Simulation summary

Q: What does HSE06 give for the Pt-Ni-Cu compound Pt2NiCu3 (C2/m)?
A: The heat of formation is -0.14 eV per atom.

Task: estimate the PBEsol result for Ti3Ni4Ge4 (titanium nickel germanide) (Immm).
Answer: heat of formation -0.64 eV per atom

Task: estimate the r²SCAN result for CoNiGeSi3 (R3m).
Answer: heat of formation -0.32 eV per atom

Q: What does r²SCAN give for MnNiGe4 (manganese nickel germanide) (P4/mmm)?
A: The heat of formation is 0.03 eV per atom.

Task: estimate the r²SCAN result for In4Al3NSb6 (R3m).
Answer: heat of formation -0.07 eV per atom

Task: estimate the HSE06 result for K2LiAs (potassium lithium arsenide) (Cmcm).
Answer: heat of formation -0.52 eV per atom

Task: estimate the LDA result for Cu2HgSnS2Se2 (Ama2) (remark: doubtful: it includes the strain energy of another functional's geometry).
Answer: heat of formation -0.26 eV per atom

Q: What does RPA@PBEsol give for the Fe-Au compound FeAu (R-3m) (remark: doubtful: it includes the strain energy of another functional's geometry)?
A: The heat of formation is 0.13 eV per atom.

Q: What does SOGGA give for C42F28 (P-1) (remark: doubtful: it includes the strain energy of another functional's geometry)?
A: The heat of formation is -0.62 eV per atom.

Q: What does HSE06 give for C4H14Br2CoN2O6 (P21/c)?
A: The heat of formation is -0.77 eV per atom.

Q: What does LDA give for the W-Pt compound W3Pt2 (P6_3/mmc) (remark: doubtful: it includes the strain energy of another functional's geometry)?
A: The heat of formation is 0.74 eV per atom.

Task: estimate the PET-OMAD-S (machine-learned potential) result for Hg2ZnS3 (mercury zinc sulfide) (P-3m1).
Answer: heat of formation -0.21 eV per atom

Task: estimate the LDA result for Ga3Al5N7Sb (P3m1) (remark: doubtful: it includes the strain energy of another functional's geometry).
Answer: heat of formation -1.06 eV per atom

Task: estimate the LDA result for Ta2PtSi2 (tantalum platinum silicide) (Immm) (remark: doubtful: it includes the strain energy of another functional's geometry).
Answer: heat of formation -0.65 eV per atom

Q: What does PBEsol give for Li3SbTe4 (Cmmm)?
A: The heat of formation is -0.51 eV per atom.

Task: estimate the SCAN result for SrBr2 (strontium bromide) (P6_3/mmc).
Answer: heat of formation -2.36 eV per atom
Experimentally, SrBr2 (P4/n) has a formation enthalpy of -715.9 kJ/mol (298 K).

Q: What does HSE06 give for CsGaSe2 (cesium gallium selenide) (C2/c) (remark: doubtful: it includes the strain energy of another functional's geometry)?
A: The heat of formation is -1.12 eV per atom.

Task: estimate the HSE06 result for CoNiInSb (cobalt nickel indium antimonide) (Pmma) (remark: doubtful: it includes the strain energy of another functional's geometry).
Answer: heat of formation -0.08 eV per atom

Q: What does PET-OMAD-S (machine-learned potential) give for Ga4AlAs2Sb3 (Imm2)?
A: The heat of formation is -0.19 eV per atom.

Q: What does rMS-RPBEl give for WTiTe4 (tungsten titanium telluride) (Cmm2) (remark: doubtful: it includes the strain energy of another functional's geometry)?
A: The heat of formation is -0.29 eV per atom.

Task: estimate the WC result for SnSe (tin selenide) (Pm-3m).
Answer: heat of formation -0.23 eV per atom
In experiments on SnSe (Pnma), the formation enthalpy is -88.7 kJ/mol (298.15 K).

Task: estimate the HSE06 result for the Cu-Pd-Au-Sn compound Cu2PdAuSn2 (P4/nmm) (remark: doubtful: it includes the strain energy of another functional's geometry).
Answer: heat of formation -0.22 eV per atom

Q: What does r²SCAN+D3(BJ) give for HfSn2S4Se2 (Cm)?
A: The heat of formation is -0.92 eV per atom.

Q: What does r²SCAN give for Ga2Al2Te5Se (P1)?
A: The heat of formation is -0.53 eV per atom.

Q: What does AM05 give for Ni5Ag3 (Pmm2) (remark: doubtful: it includes the strain energy of another functional's geometry)?
A: The heat of formation is 0.30 eV per atom.

Q: What does r²SCAN give for SrMnTeO6 (P312)?
A: The heat of formation is -2.05 eV per atom.

Task: estimate the rVV10 result for the Ti-Nb-Ru compound Ti2Nb3Ru5 (P4/mmm) (remark: doubtful: it includes the strain energy of another functional's geometry).
Answer: heat of formation -0.42 eV per atom

Task: estimate the MACE-MPA-0 (machine-learned potential) result for the W-Mo compound W4Mo3 (I4/mmm).
Answer: heat of formation 0.00 eV per atom

Task: estimate the r²SCAN result for Zn3Sn3Se5Te (C2/m).
Answer: heat of formation -0.35 eV per atom

Q: What does PBEsol give for the Ti-W-Al compound TiWAl6 (C2/m)?
A: The heat of formation is -0.29 eV per atom.

Task: estimate the SevenNet-0 (machine-learned potential) result for Ga3Sc5N7P (P3m1).
Answer: heat of formation -1.06 eV per atom

Task: estimate the r²SCAN result for CdMg2ZnS4 (cadmium magnesium zinc sulfide) (P3m1).
Answer: heat of formation -1.27 eV per atom